Simulation summary

r2SCAN+rVV10 predicts that a 4-layer stack of MoSe2 in AbA BcB CaC AbA stacking (sites lettered from the bottom, anions in capitals) has a vdW gap d_vdW between layers 1 and 2 from the bottom (atomic plane to atomic plane) of 3.251 Å, a vdW gap d_vdW between layers 2 and 3 from the bottom (atomic plane to atomic plane) of 3.244 Å and a vdW gap d_vdW between layers 3 and 4 from the bottom (atomic plane to atomic plane) of 3.252 Å.
HSE06-D3(BJ)//r2SCAN+rVV10 predicts that the reaction O-AlMeCl* + H2O → O-AlCl(OH)* + CH4 (co-reactant's ligand exchange; following O-H* + AlMe2Cl → O-AlMeCl* + CH4; the grafted Al is bonded to one O and one OH of the surface) on amorphous InGaZnO4 surface with an OH density of 6.9 nm⁻² (1.16 nm² slab cell) (remark: not checked against measurements; one patch of a glass that a learned potential made; other bonds change too) has an energy of the separated products relative to the separated reactants of -1.36 eV, an E(adsorbed products) − E(separated reactants), before desorption of -1.64 eV and an E_des (product) of 0.28 eV.
r2SCAN+rVV10 gives the reaction Si3H8(g) + H* → SiH3* + Si2H6(g) (exchange with a surface group; the molecule's Si atom gives one of its own H atoms to the leaving group, and takes the surface's) at a surface Si atom on H-covered Si(001)-2×1, with one Ge atom just under the site (2.36 nm² cell) a zero-point correction to E_a from the adsorbed state of -0.05 eV, a ΔZPE of the transition state relative to the separated reactants of -0.02 eV, a ΔE_ZPE of adsorption, prior to reaction of 0.03 eV and a zero-point energy correction to the reaction energy from the separated reactants to the separated products of 0.00 eV.
LC-ωPBE-D3(BJ)/SMD//B3LYP-D4 gives the HF-aided breaking of the Si-Si bond by H2O under aqueous conditions in silicon modeled as the cluster Si(SiH3)2(OH)-SiH3 (associative attack at 1 molar etchant, with 3 more water molecules included explicitly) (remark: this method missed its lab check) a G(reactant complex) − G(separated reactants) at 25 °C of 22.0 kJ mol⁻¹, an activation free energy ΔG‡ from the isolated reactants to TS1 at 25 °C (H transfer with formation of the Si-O bond) of 109.2 kJ mol⁻¹, a relative Gibbs energy of the intermediate adduct (25 °C, separated reactants taken as zero) of 105.3 kJ mol⁻¹, a relative Gibbs energy of TS2 at 25 °C (Si-Si bond cleavage and 2 H transfers, separated reactants = 0) of 140.8 kJ mol⁻¹ and a product-complex free energy at 25 °C, referenced to the free reactants of -47.0 kJ mol⁻¹.
CCSD(T)//ωB97X-D3(BJ) predicts that the gas-phase dissociation HfCpH → HfCp + H (remark: not checked against measurements; a ground state's spin is unsure; a structure keeps a stray imaginary mode; spin-contaminated) has a BDE(0 K) of 2.94 eV.
r2SCAN meta-GGA gives (111) cleavage through a layer of substitutional Nb on Cu sites in Cu (space group Fm-3m) (1 Nb per 4 primitive in-plane unit cells (planar density 4.52 × 10¹⁴ cm⁻²), electrically neutral cell, fracture plane between layers initially 2.06 Å apart) (remark: not checked against measurements) a rigid ΔW_sep per Nb atom (doped minus pure crystal) of -0.04 eV, a critical cleavage stress σ_c for rigid separation of 22.0 GPa and a relative change in peak traction with respect to the pure crystal of -1.1 %.
r2SCAN+rVV10 gives CH4 adsorbed on fluorinated anatase TiO2(101), with 5.2 terminal F and 5.2 bridging F per nm² (undissociated, 0.86 molecules/nm²) an adsorption-induced deformation energy of the surface of 0.00 eV, an adsorbate distortion energy of 0.00 eV, an interaction energy of adsorbate and substrate frozen in their adsorbed geometries of -0.13 eV, a ΔE_c,nl on adsorption (nonlocal dispersion term) of -0.10 eV, a change in vibrational zero-point energy (ZPE) due to adsorption of 0.02 eV and a maximum harmonic frequency of the adsorbate of 3153 cm⁻¹.
ωB97X-D3(BJ) gives the gas-phase oxidative addition Rh(MeCp) + HI → RhH(MeCp)I a Hirshfeld charge q_Rh in reactant 1 of 0.23 e, an I–H bond length (reacting bond, second reactant) of 1.61 Å, a BO_Mayer(I–H) of the reacting bond in reactant 2 of 0.99 and an I Hirshfeld charge (reactant 2) of -0.06 e.
r2SCAN+rVV10 gives a free-standing (-101) slab of monoclinic (P21/c) ZrO2 with 8 cation layers (biaxially strained by -1.5%, no adsorbates) (remark: the same calculation in HSE06 missed its lab check; the k-mesh can miss a band edge) a depth of the bulk valence band maximum below the average of the two surface vacuum levels of 6.79 eV.
r2SCAN-D4/SMD//B3LYP-D4 predicts that the Si–O bond-breaking step in the wet etching of SiO2 (modeled by the Si(OSiH3)(OH)2-OSiH3 cluster) by aqueous HO2⁻ with retention of the etchant's O–O bond (associative attack at 1 molar etchant, with 3 more water molecules included explicitly) (remark: this method missed its lab check; the change with temperature is unreliable) has a log10 of the Eyring rate constant per bond (s⁻¹) at 80 °C and 1 M etchant of 2.8.
HSE06 hybrid DFT gives a copper atom occupying a silicon lattice site (Cu_{Si}) in α-quartz SiO2 (space group P3221) (charge -1, spin 1, about C2 symmetry, nucleus: Si with 4 O at 1.59 to 1.63 Å, 3.11 Å from the atom with the most spin, mean of 2 alike) a N↑ − N↓ in the atom's Voronoi cell of 0.008 electrons, a site-projected net spin of p character (PAW sphere) of 0.003 electrons and a N_d↑ − N_d↓ in the atom's PAW sphere of 0.005 electrons.
r2SCAN+rVV10//rev-vdW-DF2 gives the reaction WF2* + H* → WF* + HF* on Si-terminated tetragonal WSi2(112) (remark: this method puts whole depositions too far uphill) a reaction energy with each species adsorbed separately of 0.87 eV.
scalar-relativistic ωB97M-V predicts that the Na + Ag system (two neutral atoms in free space) (lowest electronic state found, relative to the separated-atom limit) (remark: not checked against measurements) has an interaction energy at a separation of 1.8 Å of 1.815 eV, an interaction energy at a separation of 2 Å of -0.057 eV and an interaction energy at a separation of 2.2 Å of -0.954 eV.
r2SCAN-D4//ωB97X-D3(BJ) gives the gas-phase dissociative electron attachment e⁻ + IrMeCl3 → IrCl3⁻ + CH3 (remark: not checked against measurements; a ground state's spin is unsure) a thermodynamic threshold energy at 0 K of -0.91 eV.
G0W0@r2SCAN + r2SCAN relaxation energies gives a gold atom occupying a silicon lattice site (Au_{Si}) in Si2ON2 (space group Cmc21) (remark: spin-orbit coupling matters here, and is left out; less sure for a partly filled d or f shell; the host's gap may be too narrow; not converged with the cell's size; not checked against measurements) a double acceptor level (−1/−2) above E_v of 3.68 eV.
LAK ΔSCF on r2SCAN geometries gives an In atom (with a share of the trapped electrons; neighbours O at 2.18, 2.26, 2.35 and 2.46 Å; nearest metal Zn at 2.60 Å; 4.01 Å from the defect) at interstitial H (charge -1; as a hydroxyl; nearest metals In at 2.5 Å, Zn at 2.5 Å, In at 2.6 Å, In at 2.6 Å and Zn at 2.7 Å) in amorphous phase of In-Ga-Zn-O with 2:1:1 cation stoichiometry (remark: not checked against measurements; a learned potential made the glass; metals trap two of the electrons, and in HSE06 such forms are almost never as stable as charge +1; without the cell's charged background, about 0.2 eV higher per unit of positive charge) an In 3d binding energy relative to the average for indium in the defect-free film of -0.23 eV.
CCSD(T)//ωB97X-D3(BJ) gives the electron-induced dipolar dissociation of gaseous RuOBr2 into O⁻ and RuBr2⁺ (remark: not checked against measurements; some of this molecule's thresholds have a large triples correction; a ground state's spin is unsure; spin-contaminated) a thermodynamic threshold energy at 0 K of 12.40 eV.
PBE0-D3(BJ)/SMD//B3LYP-D4 predicts that Si–Ge bond scission in aqueous Si(GeH3)(OH)2-GeH3, a molecular model of SiGe, by H2O with the aid of NH3 (associative attack at 1 molar etchant, with 3 more water molecules included explicitly) (remark: this method missed its lab check) has a G(reactant complex) − G(separated reactants) at 25 °C of 2.3 kJ mol⁻¹, a G(first intermediate, adduct) − G(separated reactants) at 25 °C of 57.2 kJ mol⁻¹, a relative free energy of the bond-cleaved second intermediate bearing a new group on its center (25 °C, sum of isolated reactants set to zero) of -2.0 kJ mol⁻¹, a Gibbs energy ΔG of transition state 3 (hydrogen transfer step) with respect to infinitely separated reactants at 25 °C of 12.0 kJ mol⁻¹ and a product-complex free energy at 25 °C, referenced to the free reactants of -70.2 kJ mol⁻¹.
DFT (PBEsol) predicts that a freestanding [100]-oriented nanowire, 0.44 nm in diameter, of Pt (space group Fm-3m) (periodic cell containing 4 atoms) (remark: not checked against measurements) has an energy per atom relative to the bulk crystal at 0 K of 2.306 eV per atom and an excess energy normalized by the nominal surface area at 0 K of 2.72 J/m^2.
HSE06 on r2SCAN geometries predicts that an O atom (bonded to 2 In and 1 Zn; 3.28 Å from the defect) at an O vacancy (charge +2; the missing O was bonded to 1 In, 1 Ga and 2 Zn; nearest metals Zn at 2.0 Å, Ga at 2.1 Å, In at 2.3 Å, Zn at 2.8 Å and Zn at 3.0 Å) in amorphous phase of In-Ga-Zn-O with 5:1:6 cation stoichiometry (remark: such values missed their lab check; a learned potential made the glass) has a ¹⁷O quadrupole coupling C_Q (eQV_zz/h) of 4.44 MHz.
r2SCAN meta-GGA predicts that an In atom (bonded to 5 O; 3.08 Å from the defect) at interstitial H (charge +1; as a hydroxyl; nearest metals In at 2.6 Å, In at 2.6 Å, In at 2.7 Å, Ga at 2.8 Å and In at 3.0 Å) in amorphous phase of In-Ga-Zn-O with 4:2:3 cation stoichiometry (remark: such values missed their lab check, which had only other elements; a learned potential made the glass) has a ¹¹⁵In nuclear quadrupole coupling constant (C_Q) of -162 MHz and an EFG tensor asymmetry of 0.51.
PBE0-D3(BJ)//ωB97X-D3(BJ) predicts that the gas-phase ion-pair formation e⁻ + TaH2F → TaH2⁺ + F⁻ + e⁻ (remark: not checked against measurements) has a thermodynamic threshold energy at 0 K of 10.97 eV.
r2SCAN meta-GGA gives a Si vacancy with added 4 H near the interface of nitrided SiO2 on 4H-SiC(11-20) (distance 2.2 Å from interface 1 into 4H-SiC) (remark: one site in one model; the defect moves or rebonds away from this site; not checked against measurements) an E_B (positive = exothermic binding) from 4 atomic H, same charge +2 on both sides of the reaction of 12.45 eV and a binding energy (positive if bound) relative to 4 free H atoms (Fermi level at the VBM of 4H-SiC) of 13.91 eV.
LC-ωPBE-D3(BJ)/SMD//B3LYP-D4 with no outer waters gives the aqueous conversion of [In(CH3N5)(OH)2(H2O)3]⁺ (distorted octahedral, singlet, ligand bound by 1 ring N, protonated at ring N) to [In(CH2N5)(OH)(H2O)4]⁺ (octahedral, singlet, ligand bound by 1 ring N) (balanced by liquid water; ligand, in any protonation state: 5-aminotetrazolate) (remark: not checked against measurements) a standard free energy change ΔG° at 25 °C of 6.6 kJ mol⁻¹.
PBEsol on HSE06 geometries gives the model's 6 Al atoms bonded to six O in the amorphous Al2O3 in a stack of orthorhombic Hf0.5Zr0.5O2(100) slab supported on non-crystalline Al2O3 (remark: atoms' shifts narrowly missed their lab check; one small model of the interface; the alloy is an ordered stand-in; the frozen core made Al's shifts 12% off in test molecules) an avg. initial-state Al 2p CLS vs. mean BE in the a-Al2O3 interior of 0.24 eV, a min ΔE_B(Al 2p, initial state) relative to the amorphous Al2O3 interior mean of -0.34 eV and a maximum initial-state Al 2p XPS chemical shift, measured from the mean peak position inside the amorphous Al2O3 of 0.65 eV.
PBEsol ΔSCF on HSE06 geometries predicts that an O atom (bonded to 2 Si at 1.63 to 1.65 Å with an angle of 150°; 1.7 Å from the defect's centre; 0.1 Å into the amorphous SiO2 from the Si/SiO2 interface at the channel's lower face) at a Si dangling bond (backed by two Si and one O) (charge 0; spin moment 1 μB; 0.5 Å into the Si from the Si/SiO2 interface at the channel's lower face) in a stack of Al2O3/SiO2 on a (001)-oriented silicon substrate (remark: atoms' shifts narrowly missed their lab check; one small model of the interface) has an initial-state part of the O 1s shift (relative to the mean line inside the amorphous SiO2 on the channel's upper face without the defect) of -0.08 eV and a final-state (screening) part of the O 1s shift (relative to the mean line inside the amorphous SiO2 on the channel's upper face without the defect) of -1.29 eV.
r2SCAN-D4//ωB97X-D3(BJ) predicts that the gas-phase dissociative ionization e⁻ + Cu(acac)(PH3) → Cu(acac)⁺ + PH3 + 2 e⁻ (acac: acetylacetonato) (remark: not checked against measurements; the double hybrid and the other functionals disagree) has a thermodynamic threshold energy at 0 K of 8.93 eV.
r2SCAN + defect scattering theory predicts that Cl on Rh's site in Rh2Si (space group Pnma) (the 4c Rh site whose nearest neighbor is Si at 2.39 Å) (remark: not checked against measurements; another form has nearly the same energy) has a Tr(Δρ_0)/(3c) (c → 0) of 65.2 μΩ cm per at.%, a residual resistivity increase per at.% of defects along [100], dilute limit of 69.3 μΩ cm per at.%, a dρ_0,b/dc (c → 0) of 73.5 μΩ cm per at.% and an out-of-plane (c-axis) residual resistivity per at.%, dilute limit of 52.9 μΩ cm per at.%.
rev-vdW-DF2 gives tBuOH adsorbed on bare CoSi2(111), ending in a Si-Co-Si trilayer (undissociated, 0.91 molecules/nm²) (remark: not checked against measurements) an adsorbate binding energy E_b (more negative = stronger binding) of -0.77 eV.
RPBE on rescaled r2SCAN geometries predicts that a freestanding 1.17 nm thick membrane with (10-10) surface orientation, made of Ru (space group P63/mmc) (10-layer slab, Ru-terminated on both sides with an as-cut outer interlayer spacing of 0.78 Å, ordered N adlayer on the top surface at 8.7 atoms/nm², transport along [0001] at 300 K) (remark: not checked against measurements; functionals differ widely on its moments) has a ballistic conductance per width G/W at -0.2 eV relative to the Fermi level of 11.2 G₀/nm, a ballistic conductance per width G/W at -0.1 eV relative to the Fermi level of 11.8 G₀/nm, a ballistic conductance per width G/W at +0.1 eV relative to the Fermi level of 13.7 G₀/nm and a ballistic conductance per width G/W at +0.2 eV relative to the Fermi level of 13.6 G₀/nm.
r2SCAN meta-GGA predicts that Tl substituting for Au at the Σ7 (321)[-111] symmetric tilt grain boundary in fcc Au (coverage of 1 Tl per 0.32 nm² of grain boundary, strained in tension perpendicular to the boundary at 0 K without Poisson contraction, 44-site bicrystal supercell with a smallest lateral dimension of 5.1 Å and boundaries separated by 12 Å) (remark: a rearranged structure's, as it gave way in part first, so it may depend much on the loading steps) has a mean lateral stress (at the highest normal stress, tension positive) of 6.9 GPa and a shear stress on the boundary plane (at the highest normal stress) of 0.3 GPa.
a collision-limit estimate on ωB97M-V//PBE0-D3(BJ) predicts that the gas-phase reaction RuCpH(CO)2 → RuH(CO)2 + Cp (remark: not checked against measurements; unsure, as CCSD(T) disagrees) has a log10(k∞,max/s⁻¹) at 200 °C of -28.3, a log10(k∞,max/s⁻¹) at 300 °C of -19.8 and a log10(k∞,max/s⁻¹) at 400 °C of -13.7.